1. atomic H on the Si/Ti-terminated C54-TiSi2(131) surface, axes a < b < c, 1.4 H atoms/nm², most stable site: r2SCAN+rVV10 on rescaled rev-vdW-DF2 geometries (remark: the same calculation in rev-vdW-DF2 missed its lab check on pure metals) ΔE_ads for ½ H2(g) + * → H* (negative if exothermic) -0.29 eV
2. gas-phase reaction MoCl5 + Si(OH)(NH2)3 → Mo(OSi(NH2)3)Cl4 + HCl, second reactant: a molecular model of a silanol on nitride; surface modeled: silicon nitride: r2SCAN-D4//ωB97X-D3(BJ) (remark: not checked against measurements; another of the model's groups binds in the highest saddle, which may lie too low) enthalpy barrier at 298 K with respect to the free reactants on the doublet potential energy surface -40.4 kJ/mol
3. gaseous MoOBr4, name: tetrabromooxomolybdenum: G0W0@ωB97X-D3(BJ)//ωB97X-D3(BJ) (remark: not checked against measurements) binding energy of occupied level 13, counted from the highest, with levels of like energy grouped 29.7 eV
4. pyridine adsorbed on GaN(0001), with H on three in four of the top Ga atoms, coverage 0.95 per nm², intact: RPBE-D3//r2SCAN+rVV10 (remark: not checked against measurements; the slab has an unscreened polarization field; at best metastable, as a reacted form is lower in r2SCAN+rVV10; a bond of the surface opens) Ead (negative values indicate attraction to the surface) -1.39 eV
5. monolayer GaInTe3 in the α-In2Se3 structure with atomic sequence Te–Ga–Te–In–Te from bottom to top, polar starting point (bottom metal in tetrahedra, top metal in octahedra), relaxed: r2SCAN+rVV10 (remark: not checked against measurements) vacuum-aligned VBM (top-side vacuum, at fractional distance 0.27 from Γ to M) -5.609 eV, vacuum-aligned CBM at the Gamma point (top-side vacuum reference) -5.122 eV
6. amorphous In-Ga-Zn oxide (In:Ga:Zn = 3:1:1), O atom (bonded to 4 In; 3.66 Å from the defect) at interstitial H (charge +1; as a hydroxyl; nearest metals In at 2.6 Å, Ga at 2.7 Å, In at 2.7 Å, In at 2.8 Å and In at 2.8 Å): r2SCAN (remark: not checked against measurements; a learned potential made the glass; without the cell's charged background, about 0.2 eV higher per unit of positive charge; with the core hole its sign may differ) O 1s XPS binding energy shift (initial-state approximation) referenced to the mean of all O sites in the defect-free film 0.40 eV, O 1s BE shift (initial state only, same atom, defective minus pristine) 0.11 eV
7. ferroelectric orthorhombic hafnium oxide, Ti_{Hf}-N_{O} associate, charge 0, spin 1/2, on the O site with 3 Hf at a mean 2.10 Å, about C1 symmetry, nucleus: Hf with 6 O at 2.02 to 2.26 Å and 1 N at 2.26 Å, 2.26 Å from the atom with the most spin: PBEsol on HSE06 geometries (remark: hardly checked against measurements for such a metal; this charge is never the stable one; the electron may be partly the host's own; the isotropic part lacks core polarization) A_iso(¹⁷⁷Hf) -12.4 MHz, dipolar ¹⁷⁷Hf hyperfine coupling constant T (A∥ = a_iso + 2T) -0.38 MHz
8. single Co adatom on Cu(111) with Pd in a quarter of its top layer: r2SCAN+rVV10 (remark: this method missed its lab check on metal adatoms; the added element's arrangement is assumed) adsorption energy relative to the free atom (negative = bound) -3.106 eV
9. amorphous In2O3, O atom (of a hydroxyl; neighbours In at 2.28 Å (which has 7 O), In at 2.35 Å (6 O), In at 2.58 Å (4 O); H at 0.967 Å; 0.97 Å from the defect) at interstitial H (charge -1; as a hydroxyl; nearest metals In at 2.6 Å, In at 2.7 Å, In at 2.7 Å, In at 2.9 Å and In at 2.9 Å): LAK on r2SCAN geometries (remark: such values missed their lab check; a learned potential made the glass; metals trap two of the electrons, and in HSE06 such forms are almost never as stable as charge +1; includes a lasting rearrangement of the glass) C_Q (e²qQ/h) of ¹⁷O -7.12 MHz, electric field gradient asymmetry parameter 0.40
10. clean Ta(110), N atom (in H3N2; bonded to 2 H and N, and to Ta of the surface) of the adsorbed product of the step N2H4 → NHNH2* + H* (N2H4 dissociates at a bond to H), adsorbed at an areal density of 0.81/nm²: r2SCAN ΔSCF on r2SCAN+rVV10 geometries (remark: not checked against measurements; the product may have lower forms) N 1s CLS (reference: N bonded to 2 H and N in N2H4 gas, adsorbate-free surface WF added) -0.57 eV, nitrogen 1s binding energy shift excluding final-state relaxation (measured from N with 2 H and one N as bonded neighbours in N2H4 vapour, aligned to the vacuum level by adding the adsorbate-free work function) 3.17 eV, screening contribution to the N 1s binding energy shift with respect to N bound to 2 H and N in gaseous N2H4 (adsorbate-free surface work function added) -3.74 eV
11. gaseous AlMeF2, name: difluoro(methyl)aluminium: G0W0@ωB97X-D3(BJ)//ωB97X-D3(BJ) binding energy of occupied level 1, counted from the highest, with levels of like energy grouped 12.1 eV
12. amorphous InGaZnO4 bearing OH, reconstructed and then loaded with 3.4 HCl per square nanometre, recoil ejection of ZnCl from the surface, single trajectory, 5.227 eV kick to the whole ZnCl group along the outward normal (2 Zn-O surface bonds, Zn 1.08 Å below the topmost atom), 1.16 nm² cell at 0 K, fragment taken as the kicked atoms with the ligands they carried, less any lost on the way: r2SCAN molecular dynamics (remark: may be off, as the trajectory didn't conserve energy well; a learned potential made the glass) fragment rise at 16.3 fs 0.50 Å, fragment rise at 34.3 fs 1.01 Å, fragment rise at 56.8 fs 1.51 Å, fragment rise at 85.3 fs 2.01 Å, fragment rise at 121.3 fs 2.52 Å, fragment rise at 167.8 fs 3.00 Å
13. beta-Si3N4 (0001) surface bearing 6.0 NH2 and 6.0 NH per nm², etch step (*N)2(*NH)Si(NH2) + HCl(g) → (*N)2(*NH)SiCl + NH3(g) (HCl replacing NH2), 1.50 nm² slab cell: r2SCAN+rVV10 (remark: the saddle covers only a later part of the step) difference in zero-point energy between the transition state and the adsorbed state (TS minus adsorbed) 0.01 eV, zero-point vibrational energy correction to the TS energy, with separated reactants as the zero of energy 0.16 eV
14. o-HfO2 (Pca21) with 6.25 cation % Y filled layer by layer into adjacent cation planes stacked along [001] and compensating vacancies at 1.56% of the O positions, free of stress, Hf30Y2O63 per cell, coherent 180° polarization switching through the tetragonal (t) phase: r2SCAN+rVV10 transition-state volume per cation 33.42 Å^3, theoretical bandgap (at the transition state) 4.34 eV
15. H-terminated Si(110) (one H per surface Si atom), etch step (*Si)(*SiH)2Si(OH) + H2O2(g) → (*Si)(*SiH)Si(OH)2 + *SiH(OH) (H2O2 breaking the Si-Si chain bond), A_cell = 1.25 nm²: HSE06-D3(BJ)//r2SCAN+rVV10 (remark: its k-points omit Γ, so the gap may be too wide) theoretical electronic gap of the starting thin slab model, counting surface states 2.51 eV, E_HOMO − E_vac of the slab before reaction -5.63 eV, position of the slab's lowest empty level prior to reaction, with the vacuum level set to zero -3.12 eV, theoretical thin-slab E_gap incl. surface states after reaction and desorption of any volatile product 2.49 eV, top of the slab's occupied states relative to vacuum at the end of the step, with any evolved gas removed -5.39 eV, bottom of the slab's unoccupied states relative to vacuum at the end of the step, with any evolved gas removed -2.91 eV
16. atomic fluorine on the aluminum/rhodium-terminated RhAl(110) surface precovered with chlorine at 3.0 atoms/nm², slab cell with a surface area of 1.01 nm²: RPBE//rev-vdW-DF2 (remark: the same calculation in rev-vdW-DF2 missed its lab check on clean surfaces) adsorption energy, with more negative values meaning stronger binding -4.38 eV, ΔE_ads relative to the clean surface (positive = weaker adsorption) -0.08 eV
17. amorphous Ta2O5 with a surface OH concentration of 4.7 per nm², reaction O-H* + O-Ta(NtBu)(NEt2)2* → (O)2Ta(NtBu)(NEt2)* + HNEt2 (later ligand exchange; following O-H* + Ta(NtBu)(NEt2)3 → O-Ta(NtBu)(NEt2)2* + HNEt2; the grafted Ta is bonded to one O of the surface), in-plane supercell area 1.27 nm²: transition-state theory on rev-vdW-DF2//r2SCAN+rVV10 (remark: r2SCAN+rVV10 missed its lab check on barriers; may be largely strain; one patch of a glass that a learned potential made; other bonds change too; the starting surface has a lower form) common logarithm of the reaction rate constant over the barrier (s⁻¹) at T = 100 °C 7.9, common logarithm of the reaction rate constant over the barrier (s⁻¹) at T = 200 °C 8.9, common logarithm of the reaction rate constant over the barrier (s⁻¹) at T = 300 °C 9.6, common logarithm of the reaction rate constant over the barrier (s⁻¹) at T = 400 °C 10.0
18. Si2H6 on the bare (111) surface of bixbyite Y2O3, coverage 0.52 × 10¹⁴ cm⁻², molecular state: r2SCAN+rVV10 (remark: at best metastable, as a reacted form is lower in r2SCAN+rVV10) E_def(surface) 0.73 eV, molecular deformation energy on adsorption 2.38 eV, interaction energy between the deformed adsorbate and the deformed surface -4.54 eV, nonlocal dispersion component of E_ads -0.34 eV
19. Si-Si scission by F⁻(aq) (Si model cluster: Si(SiH3)(OH)2-SiH3), 2 extra explicit H2O, [etchant] = 1 M, associative pathway: LC-ωPBE-D3(BJ)/SMD//B3LYP-D4 (remark: this method missed its lab check) Gibbs free energy of the product complex relative to the separated reactants at 25 °C -73.3 kJ/mol
20. zinc-blende GaSb in F-43m, Ga on Sb's site next to Ga on Sb's site, in its lowest form at each charge: HSE06 (remark: not checked against measurements) minimum eigenvalue of the elastic dipole tensor P(q = -2), electron chemical potential at the VBM (positive for a defect that expands the host) -9.7 eV, intermediate principal value of the elastic dipole tensor (positive = expansive) for charge state -2, Fermi level at the VBM -0.8 eV, highest elastic dipole principal value for the defect with charge -2, Fermi level at the top of the valence band (expansion positive) -0.5 eV
21. Al(CH3)2Cl(ads) → Al(CH3)2(ads) + Cl(ads) on iPr-amd-precovered (1.2 nm⁻²) Al/Ni-terminated NiAl(110), 1.64 nm² cell, iPr-amd: N,N'-diisopropylacetamidinate: r2SCAN+rVV10//rev-vdW-DF2 (remark: the same calculation in rev-vdW-DF2 missed its lab check on clean surfaces' barriers) activation energy (Ea) relative to the adsorbed reactant state 0.36 eV, apparent activation barrier, referenced to the gas-phase reactant -0.83 eV
22. 3C-SiC (F-43m) with Tl on 3.12% of the Si sites (1.5×10²¹ cm⁻³), periodic array of neutral dopants, at the undoped r2SCAN lattice, no spin-orbit coupling: TASK on r2SCAN geometries (remark: not checked against measurements; its carriers are neither clearly free nor bound) mag. moment/dopant 0.96 μB, on-site magnetic moment of thallium 0.07 μB, magnetic moment on the ligands of Tl 0.28 μB
23. Si–F bond cleavage in Si(OH)3-F by OH⁻ in aqueous solution, 6 extra explicit H2O, [etchant] = 1 M, associative pathway: ωB97M-V/C-PCM//B3LYP-D4 (remark: this method missed its lab check) Gibbs energy change ΔG for forming the prereaction complex from the separated reactants at 25 °C -32.3 kJ/mol, relative Gibbs energy of TS1 (Si-O bond forming and H transfer, 25 °C, separated reactants taken as zero) 21.3 kJ/mol, Gibbs free energy of the intermediate (adduct) relative to the separated reactants at 25 °C -25.9 kJ/mol, ΔG(isolated reactants → transition state 2) for cleavage of the Si–F bond at 25 °C -2.2 kJ/mol, Gibbs free energy of the product complex relative to the separated reactants at 25 °C -44.0 kJ/mol
24. entrance complex for the Ga(CH2)(CH3)2 + NH3 abstraction channel of the gas-phase Ga(CH3)3 + NH2 reaction, 2S+1 = 2: ωB97X-D3(BJ) entropy difference ΔS vs. free reactants (298 K, 1 bar) -120.9 J/(mol K), gallium–nitrogen interatomic distance for the additional bond joining the reactants 1.84 Å, Ga-N MBO (additional reactant–reactant bond) 1.12, Hirshfeld charge of the first reactant fragment 0.20 e, net unpaired spin population on the atoms from the first reactant 0.93
25. crystalline InF3 in R-3c, etch reaction InF3(s) + CH3CN(g) → InF3(CH3CN)(g): r2SCAN+rVV10 energy of the overall reaction per atom removed 2.48 eV
26. CH3OH* dissociation to CH2OH* + H* on O/Rh(111) with 11.9 O atoms/nm², slab cell with a surface area of 1.01 nm²: harmonic transition-state theory on optB88-vdW//rev-vdW-DF2 (remark: the same calculation in rev-vdW-DF2 missed its lab check on clean surfaces' barriers; the layer rearranges into a higher form than its reference, and a lower one may exist; the barrier may be too high, as the path starts above the reactants' lowest state) log₁₀(k_−1/s⁻¹), reverse step, per site with θ = 1 for each reacting adsorbate, T = 300 °C 10.8
27. amorphous Ga-Zn mixed oxide with a molar Ga-to-Zn ratio of 5:1, O atom (neighbours Ga at 1.84 Å (which has 4 O), Ga at 1.85 Å (4 O), Ga at 1.92 Å (5 O); 3.8 Å from the defect) at interstitial H (charge -1; as H on metal; nearest metals Ga at 1.6 Å, Ga at 2.6 Å, Ga at 2.7 Å, Ga at 2.8 Å and Zn at 2.9 Å): LAK on r2SCAN geometries (remark: such values missed their lab check; a learned potential made the glass; usually not the lowest form at this charge) C_Q (e²qQ/h) of ¹⁷O 5.88 MHz, electric field gradient asymmetry parameter 0.55
28. a-GeSe, reaction Ge-Se + H2O → Ge-OH + H-Se of one molecule with one Ge-Se bond, one site picked for a low-lying product, d(Ge–Se) = 2.4 Å, ∠Ge–Se–Ge = 94°, attacked Ge bound to 4 Se, leaving Se to 2 Ge: r2SCAN+rVV10 (remark: a learned potential made the glass) theoretical HOMO–LUMO gap at Γ of the initial molecule-free cell 0.94 eV, theoretical Eg(Γ) of the cell in the reactant complex 0.91 eV, theoretical Γ-point electronic gap of the cell in the reaction's final state 0.94 eV
29. SiH2CH3 adsorbed on silicon-terminated IrSi(011) (lattice axes b < a < c) with a precoverage of 8.9 Cl per nm², slab cell with a surface area of 1.57 nm²: rev-vdW-DF2 minimum adsorbate–surface Si–Ir distance 2.41 Å, shortest bond from adsorbate Si to surface Si 2.83 Å, minimum adsorbate–surface H–Ir distance 1.67 Å, d_max(C-H) within the adsorbate 1.10 Å, intramolecular C–Si bond length of the adsorbed species 1.87 Å, d_max(Si-H) within the adsorbate 1.75 Å
30. F-43m AlSb host with beryllium incorporated at 1.56% of the aluminum lattice positions (2.7×10²⁰ cm⁻³), ordered doping with neutral centers, lattice parameters constrained to undoped r2SCAN+rVV10 values, excluding spin-orbit coupling: r2SCAN (remark: not checked against measurements) EF depth below EV (undoped host in the RBA, same hole density p) 0.110 eV, density of states at the Fermi energy for a rigid-band model of the pristine host with equal hole density 3.7e+21 per eV per cm³
31. amorphous In-Ga oxide (In:Ga = 1:1), Ga atom (neighbours O at 1.84, 1.92, 1.95 and 2.09 Å; H at 1.63 Å; nearest metal Ga at 3.02 Å; 1.63 Å from the defect) at an O vacancy holding two H (charge 0; as two H on metals; the missing O was bonded to 2 In and 1 Ga; nearest metals Ga at 1.7 Å, In at 2.2 Å, In at 2.2 Å, In at 3.6 Å and Ga at 3.7 Å): HSE06 on r2SCAN geometries (remark: such values missed their lab check; a learned potential made the glass) ⁷¹Ga QCC (C_Q) -18.7 MHz, electric field gradient asymmetry parameter 0.69
32. Al3As4In in P-43m, Au_{In}, ordered phase of the alloy, optimal growth conditions for incorporation, chemical potentials of 0 eV (Au) and -0.7 eV (In) relative to their elemental references: r2SCAN with HSE06 band edges (remark: a lower state may be missing; not checked against measurements) ΔEf(q = +1) with the Fermi energy at the VBM 1.42 eV, ΔEf(q = 0) with the Fermi energy at the VBM 1.79 eV